First-principles data

Formula	Space group	System	Functional	Result
FeCoF4 (iron cobalt fluoride)	Cmmm, no. 65	ε_[010] = -1.6%, uniaxial	vdW-DF-C09	magnetic moment 0.24 μB per atom
SrPbSn2O6 (strontium lead tin oxide)	I-42m, no. 121	ε_[110] = -1.5%, uniaxial	SCAN	electron effective mass 0.41 electron masses